Crystal  Symmetry  Theory  Energy of mixing from Hf2Cu2SnSiAs2 and Hf2Cu2SnSiP2 in the P-4m2 structure [meV/atom]
Sn2Cu4Hf4Si2AsP3  Fmm2, orthorhombic  PBEsol  3.067